First-principles data

Compound  Space group  Case  Theory  Remark  Result
monoclinic O2Zr  -  vanadium at the zirconium position, charge +2, spin 1/2, about C1 symmetry, nucleus: Zr with 7 O at 2.01 to 2.32 Å, 2.15 Å from the atom with the most spin  r²SCAN on HSE06 geometries  not checked against measurements; a lower, rearranged state exists  quadrupolar coupling constant of ⁹¹Zr -25.8 MHz
HfZrO4  Pc  Sr on Hf's site, polar orthorhombic phase, Hf and Zr in alternate (001) planes, charge -1, spin 1/2, about C1 symmetry, nucleus: Zr with 7 O at 2.03 to 2.29 Å, 4.01 Å from the atom with the most spin  PBEsol on HSE06 geometries  this charge is never the stable one  quadrupolar coupling constant of ⁹¹Zr 23.5 MHz; Voronoi atomic spin population ρ 0.010 electrons
monoclinic HfO2  No. 14  Zr_{Hf}–S_{O} complex, charge +1, spin 1/2, on the O site with 3 Hf at a mean 2.08 Å, about C1 symmetry, nucleus: Zr with 6 O at 2.04 to 2.23 Å and 1 S at 2.89 Å, part of the defect, 2.89 Å from the atom with the most spin  HSE06  this charge is never the stable one  quadrupolar coupling constant of ⁹¹Zr -50.9 MHz; quadrupolar asymmetry parameter ηQ 0.70; Voronoi atomic spin population ρ 0.024 electrons; PAW-sphere s spin population of the atom 0.001 electrons; p contribution to the site's PAW-sphere spin magnetisation 0.001 electrons; Nd↑ − Nd↓ in the atom's PAW sphere 0.008 electrons
ZrSiO4  I41/amd  La on Zr's site next to a vacancy of O, charge 0, spin 1/2, about Cs symmetry, nucleus: Zr with 8 O at 2.10 to 2.28 Å, 3.64 Å from the atom with the most spin  DD-PBE0 on HSE06 geometries  this charge is never the stable one  quadrupolar coupling constant of ⁹¹Zr 24.3 MHz; Voronoi atomic spin population ρ 0.010 electrons